Task: estimate the r²SCAN+rVV10 result for (3-aminopropyl)triethoxysilane adsorbed on Ru(0001), with a quarter layer of O in hcp hollows (2×2) (molecular adsorbate, areal density 0.57 nm⁻²).
Answer: net Bader charge on the adsorbate 0.20 e and work function change on adsorption -1.46 eV

Task: estimate the rev-vdW-DF2 result for adsorbed CH₃C(O)₂CHC(CH₂)O on Mo(110).
Answer: net Bader charge on the adsorbate -2.29 e, work function change on adsorption (one adsorbate per 1.12 nm²) -0.70 eV and highest harmonic wavenumber of the adsorbate 3052 cm-1

Task: estimate the r²SCAN+rVV10 result for GeH2 adsorbed on α-cristobalite SiO2(101) with 4.9 single silanols per nm² (coverage 0.61 per nm², intact) (remark: at best metastable, as a reacted form is lower in r2SCAN+rVV10).
Answer: net Bader charge on the adsorbate 0.04 e and vacuum level shift on adsorption 0.13 eV

Task: estimate the rev-vdW-DF2 result for adsorbed RhCl on Rh(111) with preadsorbed O at 9.9 atoms/nm² (simulation cell of 1.01 nm² in the surface plane) (remark: the layer rearranges into a higher form than its reference, and a lower one may exist; the search may have missed a lower arrangement of the layer).
Answer: net Bader charge on the adsorbate 0.17 e, work function change on adsorption -0.48 eV and highest harmonic wavenumber of the adsorbate 283 cm-1